Computed values

According to rVV10, a two-dimensional (2D) nanosheet of Hf1 S1 Se3 Ti1 (Pm, #6) (2-layer) has a cleavage energy of 0.43 J/m2.